First-principles data

1. intermetallic Y₂Pd₃Zn₅ [C2/c]: DFT-r2SCAN field gradient Vzz (Y) 5.32 ×10²¹ V/m², field gradient's asymmetry (Y) 0.11
2. intermetallic Sr₃Ga₅ [Cmcm]: DFT-r2SCAN reflectance (450 nm) 62 %, reflectance (550 nm) 54 %, reflectance (633 nm) 54 %, reflectance (650 nm) 53 %
3. orthorhombic I: r2SCAN+rVV10 distance to the next valence band 0.00 eV
4. Mn₃PaSe₆ (manganese protactinium selenide) [R3]: DFT-r2SCAN mean Bader basin volume (Mn) 12.3 Å³, mean Bader basin volume (Pa) 20.1 Å³, mean Bader basin volume (Se) 30.5 Å³